Calculated properties

Calculations on indium-site cadmium in SrScPt2In (I-4m2, tetragonal) (1 in 5) with BLYP yield a density of states within about 0.4 eV of the Fermi level of 0.676 states/eV per atom.

With DFT (PBEsol), we obtain for P substituting for Se in CdZn7S7Se (P3m1) (1 in 4) (remark: doubtful: the moment doesn't fit the electron count, so bands are partly filled on this k-mesh) a net spin moment of the cell of 0.556 μB and a largest spin moment on one atom of 0.164 μB.

With DFT (r2SCAN), we obtain for a neutral vacancy on the oxygen sublattice (site 2 of 4) in Ba2SrTi3O9 (Cmm2, orthorhombic) (30-atom cell, from the pure elements) a defect formation energy of 5.79 eV.

Calculations on RbK2Tl3I6 (C2/m, monoclinic) with DFT (PBEsol) (remark: doubtful: it relaxed to a cell whose proportions differ from the given one's by over 8%) yield a hole mass (harmonic mean over directions) of 1.111 m_e, a shear modulus (Hill average) of 6.20 GPa, a Young's modulus (Hill average) of 16.29 GPa, a highest zone-centre vibration of the computed cell of 104.5 cm⁻¹, an energy of mixing from RbTlI2 and KTlI2 in the R-3m structure of 0.844 meV/atom and a Poisson's ratio (Hill average) of 0.313.

With DFT (PBEsol), we obtain for KSn2S4 (Cm) a hole mass (harmonic mean over directions) of 2.457 m_e.

With PET-OMat-S (machine-learned potential), we obtain for Zr6MoAg (C2/m) a bulk modulus of 101 GPa.

With hybrid DFT (HSE06), we obtain for a neutral Pt-on-Fe antisite in Fe3PtNi4 (R-3m) (32-atom cell) (remark: doubtful) a net spin moment of the cell of 50.29 μB.

With DFT (PBEsol), we obtain for Se substituting for Te (3-fold site) in Cr4VTe8 (P-3m1) (1 in 16) a density of states within about 0.4 eV of the Fermi level of 0.584 states/eV per atom, a spin polarisation near the Fermi level of 66.26 %, a net spin moment of the cell of 25.49 μB and a largest spin moment on one atom of 2.943 μB.

With DFT (r2SCAN), we obtain for boron-site oxygen in CuAl2-type Cr2B (25% O) a density of states within about 0.4 eV of the Fermi level of 0.827 states/eV per atom.

With DFT (r2SCAN), we obtain for a neutral Ni vacancy in NbNi2 (I4/mmm) (27-atom cell) a mean outward shift of the defect site's first shell of neighbours of 0.002 Å and a largest shift of a host atom of 0.134 Å.

With DFT (PBEsol), we obtain for a (110) slab of Ba2SrIn (I-4, tetragonal) (10.0 Å film) a surface energy of 0.45 J/m².

With hybrid DFT (HSE06), we obtain for a neutral C vacancy (3-fold site) in Hf6C5 (R-3m) (33-atom cell) a density of states within about 0.4 eV of the Fermi level of 0.353 states/eV per atom.